{"formula": "Au5In3", "sg": "Cmcm, orthorhombic", "case": "v_In⁰ defect (9-fold site), 32-atom cell", "xc": "GGA-PBEsol", "N(E) within ~0.4 eV of EF [states/eV per atom]": 0.346}
{"formula": "Ag5Se4", "sg": "I4/m, tetragonal", "xc": "GGA-PBEsol", "a-axis length [Å]": 10.08, "lattice parameter c [Å]": 4.281}
{"formula": "CoIn2", "case": "(101) surface slab, about 8 Å thick, with Ni for the outermost Co", "xc": "vdW-DF2", "remark": "doubtful", "N(E) within ~0.2 eV of EF [states/eV per atom]": 0.717}
{"formula": "CoNi3Cu2", "sg": "P-3m1", "xc": "r²SCAN", "transverse elastic wave velocity in the polycrystal [km/s]": 2.947, "θD from elastic constants [K]": 443.2}
{"formula": "BaSrRu2O6", "sg": "I-42m, tetragonal", "case": "(1 0 0) surface, 5.6 Å film", "xc": "r²SCAN", "electron work function [eV]": 3.99}
{"formula": "HfMn6Sn6", "sg": "P6/mmm, hexagonal", "case": "(10-11) surface, 8.2 Å film", "xc": "GGA-PBEsol", "N(E) within ~0.2 eV of EF [states/eV per atom]": 0.643, "spin polarization ratio near the Fermi energy [%]": 4.87, "largest local magnetic moment (spin contribution) [Bohr magnetons]": 2.900}
{"formula": "Ba8S7O", "sg": "P-3m1, trigonal", "xc": "GGA-PBEsol", "excess enthalpy over a mechanical mixture of P63/mmc BaO and P63/mmc BaS [meV atom⁻¹]": 53.51, "harmonic average of the effective mass of holes over crystal directions [m_0]": 0.453}
{"formula": "Fe5CoGe6", "sg": "P2/m", "case": "neutral Fe-on-Ge antisite (next to 6 Fe), 24-atom cell", "xc": "HISS", "N(E) within ~0.4 eV of EF [states/eV per atom]": 0.265, "spin polarization ratio near the Fermi energy [%]": 13.00, "net magnetic moment of the simulation cell (spin only) [Bohr magnetons]": 32.69, "largest local magnetic moment (spin contribution) [Bohr magnetons]": 3.367}
{"formula": "β-LiSn", "case": "(0 0 1) surface, 10.7 Å film", "xc": "optPBE-vdW", "remark": "doubtful", "N(E) within ~0.2 eV of EF [states/eV per atom]": 0.464}
{"formula": "In2Ga2PSb3", "sg": "P3m1, trigonal", "case": "v_P⁰ defect, 32-atom cell", "xc": "GGA-PBEsol", "calculated HOMO-LUMO gap [eV]": 0.000}
{"formula": "AuAg14Bi", "sg": "Amm2, orthorhombic", "case": "Bi_Ag⁰ defect (site 5 of 7), 32-atom cell", "xc": "r2SCAN-L", "N(E) within ~0.4 eV of EF [states/eV per atom]": 0.268}
{"formula": "Ca2H3Br", "sg": "P-3m1, trigonal", "case": "Ca_i⁰ defect, 54-atom cell, from the pure elements", "xc": "HSE06", "E_f [eV]": 5.16}